First-principles data

r2SCAN predicts that the (001) surface of BaSn(AsO4)2 (space group C2/m) (ending in half a plane of Ba over O) has a γ_surf of 0.74 J m⁻².
HSE06 gives a nearest-neighbor B_Ge–C_Si pair in zinc-blende SiGe (space group F-43m, #216) (chemically ordered alloy) (remark: B_Ge–C_Si(-1) can rearrange into a lower defect; shallow levels aren't counted) an only stable defect charge of -1 e.